Computed values

Within DFT (r2SCAN), Mn3RuGe4 (R3) (external pressure of 4 GPa) is found to have a net moment of 0.99 μB/atom.
A15 Mo3Ga was studied in DFT (r2SCAN), where its density of states within about 0.2 eV of the Fermi level equals 0.443 states/eV per atom.
ZrWSe4 (P4/mmm) was studied in DFT (PBEsol), where its energy of formation equals -0.38 eV/atom.
Within GW (G0W0 from PBEsol), geikielite (MgTiO3) (R-3) is found to have a calculated smallest direct gap of 5.807 eV. In experiments on MgTiO3 (R-3), the band gap is 3.7 eV (geikielite).